DFT results

We ran PBEsol on Si: the Si(001) surface with 2 Sn and 2 H added, structure a56aaf and found that its energy from the start is -3.00 eV.